First-principles data

Q: What does r²SCAN give for an O atom (bonded to 2 In and 2 Zn; 3.06 Å from the defect) at interstitial H (charge +1; as a hydroxyl; nearest metals Zn at 2.4 Å, In at 2.6 Å, Zn at 2.8 Å, In at 2.9 Å and In at 2.9 Å) in amorphous In-Zn oxide (In:Zn = 2:1) (remark: not checked against measurements; a learned potential made the glass; without the cell's charged background, about 0.2 eV higher per unit of positive charge; with the core hole its sign may differ)?
A: The O 1s binding energy shift without final-state effects, relative to the O average in the defect-free film is 0.27 eV and the ΔEB(O 1s, initial state) with respect to the same site in the defect-free cell is 0.16 eV.

Q: What does r²SCAN give for an O atom (bonded to 2 In and 2 Ga; 3.15 Å from the defect) at an O vacancy holding one H (charge +1; as H on metal; the missing O was bonded to 4 In; nearest metals In at 2.1 Å, In at 2.1 Å, In at 2.4 Å, In at 2.5 Å and Ga at 3.4 Å) in a-InGaO (In:Ga = 2:1) (remark: not checked against measurements; a learned potential made the glass; without the cell's charged background, about 0.2 eV higher per unit of positive charge; with the core hole its sign may differ)?
A: The O 1s binding energy shift without final-state effects, relative to the O average in the defect-free film is 0.09 eV and the ΔEB(O 1s, initial state) with respect to the same site in the defect-free cell is 0.10 eV.

Task: estimate the r²SCAN result for an O atom (bonded to 4 In; 2.32 Å from the defect) at interstitial H (charge +1; as a hydroxyl; nearest metals Zn at 2.3 Å, In at 2.5 Å, In at 2.6 Å, In at 2.8 Å and In at 2.9 Å) in a-InZnO (In:Zn = 1:2) (remark: not checked against measurements; a learned potential made the glass; without the cell's charged background, about 0.2 eV higher per unit of positive charge; with the core hole its sign may differ).
Answer: O 1s binding energy shift without final-state effects, relative to the O average in the defect-free film -0.13 eV and ΔEB(O 1s, initial state) with respect to the same site in the defect-free cell -0.04 eV

Task: estimate the r²SCAN result for an O atom (bonded to 1 In and 2 Ga; 3.01 Å from the defect) at an O vacancy holding one H (charge +1; as H on metal; the missing O was bonded to 1 In, 1 Ga and 1 Zn; nearest metals Zn at 2.0 Å, Ga at 2.0 Å, In at 2.9 Å, Ga at 3.1 Å and Ga at 3.2 Å) in amorphous InGaZnO_x (In/Ga/Zn molar ratio 1/2/1) (remark: not checked against measurements; a learned potential made the glass; without the cell's charged background, about 0.2 eV higher per unit of positive charge; with the core hole its sign may differ).
Answer: O 1s binding energy shift without final-state effects, relative to the O average in the defect-free film 0.84 eV and ΔEB(O 1s, initial state) with respect to the same site in the defect-free cell 0.26 eV